{"compound": "CuHg2GaTe3S", "space_group": "Cm, No. 8", "system": "+2.4% biaxial strain in the (001) plane", "method": "PET-OMAD-S+D3(BJ) (machine-learned potential)", "minimum optical phonon frequency ω_min at the Γ point (imaginary modes negative) [cm-1]": 30.54}
{"compound": "Mg2Sc2Cu", "space_group": "I4/mmm, No. 139", "method": "r2SCAN meta-GGA", "minimum optical phonon frequency ω_min at the Γ point (imaginary modes negative) [cm-1]": 120.6}
{"compound": "CsC2O2", "space_group": "C2/m", "method": "r2SCAN meta-GGA", "minimum optical phonon frequency ω_min at the Γ point (imaginary modes negative) [cm-1]": 55.38, "average high-frequency dielectric constant": 2.650, "long-wavelength index of refraction (isotropic average)": 1.628}
{"compound": "Ti2NbGe6", "space_group": "C222, No. 21", "method": "DFT (PBEsol)", "minimum optical phonon frequency ω_min at the Γ point (imaginary modes negative) [cm-1]": 98.41, "e-ph coupling constant": 0.263, "electron mean free path (EMFP) at 300 K [nm]": 10.43}
{"compound": "Ga2Te5", "space_group": "I4/m, No. 87", "system": "+2.4% shear strain between [001] and [110]", "method": "DFT (PBEsol)", "minimum optical phonon frequency ω_min at the Γ point (imaginary modes negative) [cm-1]": 60.11}
{"compound": "InAl2NP2", "space_group": "I-4m2, No. 119", "method": "MACE-MPA-0 (machine-learned potential)", "minimum optical phonon frequency ω_min at the Γ point (imaginary modes negative) [cm-1]": 80.81}
{"compound": "AlGeP", "space_group": "P3m1", "method": "DFT (PBEsol)", "minimum optical phonon frequency ω_min at the Γ point (imaginary modes negative) [cm-1]": 68.00}
{"compound": "Ag2TeS", "space_group": "Cmc21", "method": "DFT (PBEsol)", "minimum optical phonon frequency ω_min at the Γ point (imaginary modes negative) [cm-1]": 27.45}
{"compound": "MgHgO2", "space_group": "R-3m", "method": "PBEsol+D3(BJ)", "minimum optical phonon frequency ω_min at the Γ point (imaginary modes negative) [cm-1]": 120.5}
{"compound": "LuIrSi3", "space_group": "I4mm, No. 107", "method": "PET-OMat-S (machine-learned potential)", "minimum optical phonon frequency ω_min at the Γ point (imaginary modes negative) [cm-1]": 82.18}
{"compound": "Ga3AsN2", "space_group": "Cmc2_1, No. 36", "method": "HSE06 hybrid DFT", "minimum optical phonon frequency ω_min at the Γ point (imaginary modes negative) [cm-1]": 103.1}
{"compound": "InAl2NAs2", "space_group": "Imm2", "method": "HSE06 hybrid DFT", "minimum optical phonon frequency ω_min at the Γ point (imaginary modes negative) [cm-1]": 103.9}